Calculated properties

According to r²SCAN+rVV10, the reaction Sn-O + H2 → Sn-H + H-O of one molecule with one Sn-O bond in amorphous ZnSnO3 (at one 1.96 Å bond picked for a low product, with the attacked Sn bonded to 5 O, and the leaving O to 1 Sn and 2 Zn at angles of 110° and 112° to the bond, at the transition state) (remark: a learned potential made the glass; other bonds change too; reducing the cations instead may be far more favourable; the attacked bond doesn't fully break) has a Bader charge of the attacked Sn of 2.48 e, a Bader charge of the leaving O of -1.27 e, a Bader charge of the molecule's attacking H of -0.06 e and a Bader charge of the transferred H of 0.06 e.